First-principles data

With r²SCAN, we obtain for triclinic LiAlPO5H (P-1) a ∂E_g/∂p of 63.5 meV/GPa, a theoretical volume deformation potential of the band gap a_V of -7.34 eV, a theoretical rate of change of the minimum vertical gap with the natural logarithm of volume of -7.58 eV and a bulk modulus B of 116 GPa. With r²SCAN, we obtain for trigonal BaPtAs2O8 (P-3) a ∂E_g/∂p of 25.3 meV/GPa, a theoretical volume deformation potential of the band gap a_V of -1.42 eV, a theoretical rate of change of the minimum vertical gap with the natural logarithm of volume of -1.35 eV and a bulk modulus B of 56.1 GPa. Calculations on orthorhombic BaGe2O5 (Cmce) with r²SCAN yield a ∂E_g/∂p of 43.7 meV/GPa, a theoretical volume deformation potential of the band gap a_V of -4.61 eV, a theoretical rate of change of the minimum vertical gap with the natural logarithm of volume of -4.61 eV and a bulk modulus B of 106 GPa. With r²SCAN, we obtain for double perovskite IrMgNd2O6 (remark: 4f levels left out; 4f moments left out) a ∂E_g/∂p of -4.7 meV/GPa, a theoretical volume deformation potential of the band gap a_V of 0.82 eV, a theoretical rate of change of the minimum vertical gap with the natural logarithm of volume of 0.94 eV, a volume dependence of the magnetic moment, ∂ln m/∂ln V of 0.39 and a bulk modulus B of 173 GPa.